Calculated properties

Mo impurity at the (11-22) symmetric tilt boundary with [1-100] tilt axis in hexagonal close-packed Ru, on the Ru site under the strongest compression, 1 solute/0.95 nm² | r²SCAN (remark: this method missed its lab check) | solute segregation energy, referenced to a substitutional site in bulk Ru (negative values favour segregation) -0.04 eV